La2ScGaO6 (P21/c) was studied in MACE-MPA-0 (machine-learned potential) (remark: without LO-TO splitting), where its maximum zone-center phonon frequency (no LO-TO splitting) equals 632 cm-1. Within PBEsol, a sheet of AlCl3 (aluminum trichloride) is found to have an electron affinity of 2.39 eV.